DFT (PBE) gives a neutral vacant Sb site (Va_Sb) in zinc-blende InSb (space group F-43m, #216) (supercell of 32 atoms, under indium-rich conditions) a formation energy of 2.16 eV.
PW91 gives a neutral vacant O site (Va_O) (next to 2 Zr) in ordered Hf₀.₅Zr₀.₅O₂ (space group P-4m2, #115) (24-atom cell, chemical potentials of the pure elements) a formation energy of 6.05 eV.